PBEsol+U+V predicts that monoclinic Mn5O8 (space group C2/m, #12) (element: Mn) has a mean U by linear response of 7.31 eV, a mean V to the ligands by linear response of 1.10 eV and a d share of the valence-band top by PBEsol+U+V of 20 %.
PBEsol+U+V predicts that orthorhombic RbKCoO3 (space group Ama2, #40) (element: Co) has a mean U by linear response of 7.20 eV, a mean V to the ligands by linear response of 1.74 eV and a d share of the valence-band top by PBEsol+U+V of 7 %.